First-principles data

ScNi<sub>5</sub> (F-43m, #216) (under biaxial strain of +1.6% in the (111) plane) was studied in MVS, where its density of states within about 0.2 eV of the Fermi level equals 1.387 states/eV per atom.